Computed values

Within MS-B86bl, Ta2VSiC4 in P3m1 (remark: doubtful: it includes the strain energy of another functional's geometry) is found to have a heat of formation of 0.11 eV/atom.
VRu8 in I4/mmm was studied in HSE06 (remark: doubtful: it includes the strain energy of another functional's geometry), where its heat of formation equals 0.07 eV/atom.